Computed values

ordered Mo0.25W0.75O3 in #8 by rev-vdW-DF2 => MoO3–WO3 mixing energy (P21/m endmembers as reference) 1.339 meV/atom